First-principles data

crystal & system & method & remark & energy of the initial state relative to the neutral site alone and H2O in the gas [eV] \\
\hline
a regular Al-O bond near the interface of Al2O3 on Ge(001) & 0.9 Å into the amorphous Al2O3 from interface 1, the upper (001) face of Ge against Al2O3, total charge 0, reaction: Al-O + H2O → Al-OH + H-O & HSE06 & one path at one site in one model; an end point may not be fully relaxed; the path dips below its start; not checked against measurements & -0.11 \\
regular C-O bond near the interface of SiO2 on 4H-SiC(1-100) & 0.4 Å into the amorphous SiO2 from interface 1, total charge 0, reaction: C-O + H2O → C-OH + H-O & HISS & one path at one site in one model; may include a change elsewhere in the stack; the reactants have a lower arrangement; not checked against measurements & 0.56 \\
regular Hf-O bond in the near-interface region of HfO2 on the (001) surface of Ge & 1.8 Å into the amorphous HfO2 from interface 1, the upper (001) face of Ge against HfO2, total charge 0, reaction: among the atoms of Hf-O + H2O, a step that breaks Ge-Ge, O-Hf, O-Hf, Hf-O and O-H and forms Ge-O, Hf-O, Hf-O and O-H & r2SCAN & one path at one site in one model; an end point may not be fully relaxed; the path dips below its start; not checked against measurements & -0.67 \\
vacant O site near the interface of SiO2 on the (001) surface of Si0.5Ge0.5 strained to Si & 0.9 Å into the Si0.5Ge0.5 from interface 1, total charge 0, reaction: Si-Si + H2O → Si-OH + H-Si & RPBE & one path at one site in one model; the bonds that change differ from those named; the reactants have a lower arrangement; not checked against measurements & 0.57 \\